Calculated properties

δ-calcium tellurite
functional: r2SCAN+rVV10
formation enthalpy: -2.13 eV/atom
expt.: CaTeO3 (phase not stated): formation enthalpy -1123 kJ/mol

ordered Ba₀.₅Ca₀.₅Ni₂Si [P6̄m2, #187]
functional: r²SCAN
formation enthalpy: -0.49 eV/atom

Au₃Zr₅S [P6₃/mcm, #193]
functional: r²SCAN
formation enthalpy: -0.83 eV/atom

Ir₅Rh₂La₁₂ [C2/m, #12]
functional: r²SCAN
formation enthalpy: -0.64 eV/atom

Gd₃ONSe₂ [C2/m, #12]
functional: r²SCAN
formation enthalpy: -2.51 eV/atom

SnK₂HCl₅ [Cmc2₁, #36]
functional: r2SCAN+rVV10
formation enthalpy: -1.55 eV/atom

RaY2F8 [C2/m]
functional: r²SCAN
formation enthalpy: -4.41 eV/atom

CuPdTiZr [P4mm, #99]
functional: r²SCAN
formation enthalpy: -0.36 eV/atom

Zr2Ti2Co [C2/m]
functional: r²SCAN
formation enthalpy: -0.06 eV/atom

Pt₂CoK₂O₆ [C2/m, #12]
functional: r2SCAN+U
formation enthalpy: -1.24 eV/atom

ZnBa₃P₃ [Cmce, #64]
functional: r2SCAN+rVV10
formation enthalpy: -1.06 eV/atom

Zr₂O [P4₂/mnm, #136]
functional: r²SCAN
formation enthalpy: -1.93 eV/atom

Zr₅Si₃B [P6₃/mcm, #193]
functional: r²SCAN
formation enthalpy: -0.87 eV/atom

AlCr₅V₆ [Immm, #71]
functional: r²SCAN
formation enthalpy: -0.03 eV/atom

AgSr₂ [C2/m, #12]
functional: r²SCAN
formation enthalpy: -0.17 eV/atom

HfPu₂Tl₃S₆ [C2/m, #12]
functional: r2SCAN+rVV10
formation enthalpy: -1.44 eV/atom